## CuMg4O5 [C2/m]
r²SCAN results
vibrational contribution to the free energy at 50 K: 70 meV per atom
vibrational contribution to the free energy at 100 K: 69 meV per atom
vibrational contribution to the free energy at 200 K: 64 meV per atom
vibrational contribution to the free energy at 298 K: 51 meV per atom
vibrational contribution to the free energy at 600 K: -22 meV per atom
vibrational contribution to the free energy at 1000 K: -176 meV per atom

## tetragonal BaCa2SbP [P4mm]
r²SCAN+rVV10 results
vibrational contribution to the free energy at 50 K: 26 meV per atom
vibrational contribution to the free energy at 100 K: 20 meV per atom
vibrational contribution to the free energy at 200 K: -5 meV per atom
vibrational contribution to the free energy at 298 K: -41 meV per atom
vibrational contribution to the free energy at 600 K: -194 meV per atom
vibrational contribution to the free energy at 1000 K: -457 meV per atom

## monoclinic La5V2O12 [C2]
r²SCAN+U results
vibrational contribution to the free energy at 50 K: 58 meV per atom
vibrational contribution to the free energy at 100 K: 56 meV per atom
vibrational contribution to the free energy at 200 K: 45 meV per atom
vibrational contribution to the free energy at 298 K: 27 meV per atom
vibrational contribution to the free energy at 600 K: -69 meV per atom
vibrational contribution to the free energy at 1000 K: -251 meV per atom

## hexagonal SrCdOS [P63mc]
r²SCAN results
vibrational contribution to the free energy at 50 K: 37 meV per atom
vibrational contribution to the free energy at 100 K: 33 meV per atom
vibrational contribution to the free energy at 200 K: 15 meV per atom
vibrational contribution to the free energy at 298 K: -14 meV per atom
vibrational contribution to the free energy at 600 K: -142 meV per atom
vibrational contribution to the free energy at 1000 K: -372 meV per atom

## orthorhombic dicalcium stannate [Pbam]
r²SCAN results
vibrational contribution to the free energy at 50 K: 62 meV per atom
vibrational contribution to the free energy at 100 K: 61 meV per atom
vibrational contribution to the free energy at 200 K: 53 meV per atom
vibrational contribution to the free energy at 298 K: 37 meV per atom
vibrational contribution to the free energy at 600 K: -48 meV per atom
vibrational contribution to the free energy at 1000 K: -217 meV per atom

## inverse trirutile Cr2MoO6
r²SCAN+U results
vibrational contribution to the free energy at 50 K: 76 meV per atom
vibrational contribution to the free energy at 100 K: 76 meV per atom
vibrational contribution to the free energy at 200 K: 70 meV per atom
vibrational contribution to the free energy at 298 K: 58 meV per atom
vibrational contribution to the free energy at 600 K: -13 meV per atom
vibrational contribution to the free energy at 1000 K: -162 meV per atom

## scheelite zirconium orthogermanate
r²SCAN results
vibrational contribution to the free energy at 50 K: 77 meV per atom
vibrational contribution to the free energy at 100 K: 76 meV per atom
vibrational contribution to the free energy at 200 K: 70 meV per atom
vibrational contribution to the free energy at 298 K: 57 meV per atom
vibrational contribution to the free energy at 600 K: -17 meV per atom
vibrational contribution to the free energy at 1000 K: -169 meV per atom

## cubic Mg3B7O13Br
r²SCAN results
vibrational contribution to the free energy at 50 K: 115 meV per atom
vibrational contribution to the free energy at 100 K: 115 meV per atom
vibrational contribution to the free energy at 200 K: 110 meV per atom
vibrational contribution to the free energy at 298 K: 100 meV per atom
vibrational contribution to the free energy at 600 K: 45 meV per atom
vibrational contribution to the free energy at 1000 K: -76 meV per atom

## orthorhombic SrCaMgAsP [Cmc21]
r²SCAN+rVV10 results
vibrational contribution to the free energy at 50 K: 33 meV per atom
vibrational contribution to the free energy at 100 K: 30 meV per atom
vibrational contribution to the free energy at 200 K: 12 meV per atom
vibrational contribution to the free energy at 298 K: -16 meV per atom
vibrational contribution to the free energy at 600 K: -145 meV per atom
vibrational contribution to the free energy at 1000 K: -375 meV per atom

## hexagonal Gd3MgAlS7 [P63]
r²SCAN results
vibrational contribution to the free energy at 50 K: 39 meV per atom
vibrational contribution to the free energy at 100 K: 36 meV per atom
vibrational contribution to the free energy at 200 K: 21 meV per atom
vibrational contribution to the free energy at 298 K: -5 meV per atom
vibrational contribution to the free energy at 600 K: -125 meV per atom
vibrational contribution to the free energy at 1000 K: -342 meV per atom

## rhombohedral CaSn(BO3)2 [R-3]
r²SCAN results
vibrational contribution to the free energy at 50 K: 99 meV per atom
vibrational contribution to the free energy at 100 K: 98 meV per atom
vibrational contribution to the free energy at 200 K: 91 meV per atom
vibrational contribution to the free energy at 298 K: 79 meV per atom
vibrational contribution to the free energy at 600 K: 12 meV per atom
vibrational contribution to the free energy at 1000 K: -129 meV per atom

## NiMn2Ti3(PO4)6 [R3]
r²SCAN+U results
vibrational contribution to the free energy at 50 K: 91 meV per atom
vibrational contribution to the free energy at 100 K: 89 meV per atom
vibrational contribution to the free energy at 200 K: 82 meV per atom
vibrational contribution to the free energy at 298 K: 68 meV per atom
vibrational contribution to the free energy at 600 K: -5 meV per atom
vibrational contribution to the free energy at 1000 K: -153 meV per atom